Computed values

GLLB-SC run on Ge3HfO8 (Immm, orthorhombic), +1.5% [010] uniaxial strain finished: direction-averaged hole mass m_h (harmonic mean) = 3.139 m_0
SevenNet-l3i5 (machine-learned potential) run on GeSi3 (P-4m2, tetragonal) finished: compression modulus = 86 GPa